| Compound | Space group | System | Method | Lowest optical phonon at the zone centre (negative if imaginary) [cm⁻¹] |
|---|---|---|---|---|
| Ca<sub>2</sub>RuZnO<sub>6</sub> | I4/m | lattice parameters set to Sr<sub>2</sub>RuZnO<sub>6</sub> values | PBEsol | -142.7 |